Calculated properties

gas-phase dissociative electron attachment e⁻ + ScH(NHMe)2 → Sc(NHMe)2 + H⁻ / PBE0-D3(BJ)//ωB97X-D3(BJ) (remark: not checked against measurements) / Eth (thermochemical, 0 K): 2.44 eV
bare Ru(0001), TiCl4 adsorbed on a full inhibitor layer of aniline (bound by aniline → C6H6N* + ½ H2; 1.9 per nm²), 1.57 nm² cell / r2SCAN+rVV10 (remark: not checked against measurements) / ΔE_ads for the molecularly adsorbed state (negative = stable): -2.79 eV